Computed values

trigonal GaMnInF₆ (P312, trigonal); PBEsol; bulk modulus: 37 GPa
V (Im-3m); PBEsol; bulk modulus: 197 GPa [expt.: bulk modulus 161.9 GPa (298 K)]
Hg2Mn3S2Te3 (R3m); PET-OMat-S (machine-learned potential) (remark: not the ground state); bulk modulus: 39 GPa
cubic CmNi₂ (Fd-3m, cubic); r2SCAN (remark: not the ground state); bulk modulus: 129 GPa
rhombohedral Zn₃NiSc₂ (R-3m, rhombohedral); PBEsol; bulk modulus: 108 GPa
Ga5AlP3Sb3 (P3m1); PET-MAD-S 1.6 (machine-learned potential); bulk modulus: 62 GPa
cubic CoMgSb (F-43m, cubic); HSE06; bulk modulus: 100 GPa
trigonal SnTi₂Sr₃O₉ (P-3m1, trigonal); PBEsol; bulk modulus: 175 GPa
orthorhombic Au₂MgSiSe₄ (Pmn2₁, orthorhombic); HSE06; bulk modulus: 13 GPa
trigonal V₂HfSrO₈ (P-3m1, trigonal); PBEsol; bulk modulus: 76 GPa
tetragonal Ga₂Mn₂YC (P4/mmm, tetragonal); HISS; bulk modulus: 98 GPa
monoclinic ordered In₀.₇₅Al₀.₂₅Sb₀.₂₅P₀.₂₅As₀.₅ (Cm, monoclinic); PET-MAD-S 1.6 (machine-learned potential); bulk modulus: 57 GPa